First-principles data

| Crystal | Space group | Case | Functional | Remark | Result |
|---|---|---|---|---|---|
| the reaction Ir(MeCp)(chd)* → Ir(MeCp)* + chd* on Ir(211) precovered with 1.6 (MeCp) per nm² | - | 1.82 nm² cell, chd: 1,3-cyclohexadiene | harmonic transition-state theory on optB88-vdW//rev-vdW-DF2 | the same calculation in rev-vdW-DF2 missed its lab check on clean surfaces' barriers; may be too fast, as any rise to the separated fragments isn't counted | log10 of the reactive sticking coefficient at 300 °C, neglecting site blocking by the layer 0.0 |
| beta-Ga2O3 | C2/m | Mo on Ga's site, on the Ga site with 6 O neighbours at a mean 2.00 Å, net spin 1 μB at charge +2 and 2 μB at charge +1 | DFT-r2SCAN | such energies were too low in their lab check | vertical transition energy for radiative electron capture, initial charge state +2 0.69 eV; vertical electron photoionization energy of the defect in charge state +1 2.51 eV |
| SiCl3N(CH3)2 adsorbed on Ni/Si-terminated NiSi(010) (axes b < a < c) | - | - | rev-vdW-DF2 | - | ΔZPVE on adsorption 0.01 eV; net Bader charge of the adsorbate -0.02 e; ΔWF on adsorption, 1.16 nm² per adsorbate -0.45 eV; highest adsorbate normal-mode frequency (harmonic approximation) 3021 cm-1 |
| gas-phase reaction WCl5 + cyclo[OSiH2OSiH2OSiH2OSiH2] → W(OSiH2OSiH2OSiH2OSiH2Cl)Cl4 | - | second reactant: a molecular model of a siloxane ring of four Si; surface modeled: silica | transition-state theory with Eckart tunneling on PBE0-D3(BJ)//ωB97X-D3(BJ) (ωB97X-V for some structures) | not checked against measurements; strong spin-orbit coupling is left out | log10 k at 100 °C (high-pressure limit, k in cm³ molecule⁻¹ s⁻¹) -20.2; log10 k at 200 °C (high-pressure limit, k in cm³ molecule⁻¹ s⁻¹) -19.3; log10 k at 300 °C (high-pressure limit, k in cm³ molecule⁻¹ s⁻¹) -18.6; log10 k at 400 °C (high-pressure limit, k in cm³ molecule⁻¹ s⁻¹) -18.1 |
| O interstitial near the amorphous Al2O3/monolayer MoS2 interface | - | 5.5 Å from interface 1 in a-Al2O3, coordinated by 2 Al and 1 O in the +1 charge state and by 3 Al in the -2 charge state | TASK | one site in one model; shallow levels aren't counted; its depth differs with its charge | charge state of lowest formation energy for EF at the MoS2 monolayer VBM 0.00 e; thermodynamically stable charge state q at EF = Ec of monolayer MoS2 -2 e |
| clean Cu(111) | - | C atom (in C6H5CoO; bonded to O and Co, and to Cu of the surface) of the adsorbed product of the step CoCp(CO)2 → Co(C5H5)(CO)* + CO*, surface concentration Γ = 1.14 nm⁻² | r²SCAN on r²SCAN+rVV10 geometries | not fully relaxed in its magnetic state; the product may have lower forms | net Bader charge of the carbon atom in the ground state 0.78 e; atoms-in-molecules (AIM) charge on C with the core vacancy present and its charge counted 0.10 e; change in adsorbate Bader electron population from the ground state to the core-hole state (overestimates electron transfer) 0.97 |
| silicon (100) surface in the 2×1 reconstruction with one chlorine atom bonded to each dimer atom | - | surface Cl atom (bonded to Si, and to Al of the adsorbate; 0.2 Å below the adsorbate-free surface's top heavy atom) beside intact adsorbed AlHMe2, surface concentration Γ = 0.85 nm⁻² | r²SCAN on r²SCAN+rVV10 geometries | at best metastable, as a reacted form is lower | net Bader charge of the chlorine atom in the ground state -0.79 e; atoms-in-molecules (AIM) charge on Cl with the core vacancy present and its charge counted -0.09 e |
| hydroxylated (0001) surface of α-Al2O3 at a bridging OH coverage of 15.3 nm⁻² | - | band of the symmetric Mo-F stretch of F bonded to Mo (one mode per cell) at the reacting site after the step O-H* + O-MoF5* → (O)2MoF4* + HF (earlier: MoF6 binds at O-H and loses F as HF), A_cell = 1.4 nm² | rev-vdW-DF2 | not checked against measurements; the product may have lower forms; less sure, as it couples to atoms that were held | infrared intensity per cell for polarization perpendicular to the surface 41 km/mol |